First-principles data

With RPBE, we obtain for a neutral Sr vacancy (VSr) in cubic SrTiO3 (supercell size: 40 atoms) a calculated widest gap near the Fermi level of 2.024 eV and a calculated gap between filled and empty levels of 0.000 eV. As measured, undoped SrTiO3 (Pm-3m) has a band gap of 3.2 eV (298 K). Calculations on a (100)-oriented slab of TiNbO4 (approximately 10 Å in thickness, {110}-oriented with respect to the parent tetragonal axes) with PBEsol yield a density of states within about 0.2 eV of the Fermi level of 0.444 states/eV per atom. With r2SCAN, we obtain for LiAlS2 (I-42d) (remark: doubtful: it includes the strain energy of another functional's geometry) a formation energy of -1.49 eV per atom. Calculations on a two-dimensional crystal of ordered FeS0.5Se0.5 (P4mm) (2-layer) with rev-vdW-DF2 (remark: doubtful) yield a cleavage energy of 0.40 J/m². With HSE06@PBE, we obtain for a two-dimensional crystal of ordered In0.5Ga0.5S (R3m) (1L) a calculated band gap of 2.86 eV. Calculations on a (001)-oriented slab of In2Sn (approximately 7 Å in thickness, {110}-oriented with respect to the parent tetragonal axes) with PBEsol yield a work function of 4.09 eV. Calculations on Sc2YGaN4 (Pmmm) with PBEsol yield a volume of 11.6 Å³ per atom. With PBEsol, we obtain for the (11-20) face of Lu2PBi (R-3m) (6.0 Å thin film) a density of states within about 0.2 eV of the Fermi level of 0.563 states/eV per atom.